Crystal & Case & Method & Remark & Result \\
\hline
Al_3 cluster adsorbed on Cu(100) & unreacted with the surface & r2SCAN+rVV10 & this method missed its lab check & energy of the heaped or upright form less the flat-lying form 1.58 eV \\
polar orthorhombic (Pca21) Hf0.5Zr0.5O2 with In on 6.25% of the cation sites and Ta on 6.25% of the cation sites & at zero stress, single quasirandom Hf14Zr14In2Ta2O64 supercell without domain walls, tensor axes: 1 long axis, 3 along P (P = 0 in fluorite) & r2SCAN+rVV10 & - & clamped-ion piezoelectric coefficient e33 0.63 C/m²; ionic contribution to the piezoelectric coefficient e33 -2.18 C/m²; clamped-ion component C33 of the elastic tensor 437 GPa \\